CoO (P63/mmc) | r²SCAN+U | magnetisation 0.00 T | lead of parallel spins over the best other order -68 meV per magnetic atom
orthorhombic GdNaO6Ti2 (Pmn2_1) | r²SCAN+U (remark: the magnetic order is undecided) | magnetisation 0.73 T | lead of parallel spins over the best other order 0.0 meV per magnetic atom
KNiRuO4 (P-1) | r²SCAN+U (remark: the magnetic order is undecided) | magnetisation 0.12 T | lead of parallel spins over the best other order -94 meV per magnetic atom
ilmenite-type MnO3V (P-1) | r²SCAN+U | magnetisation 0.00 T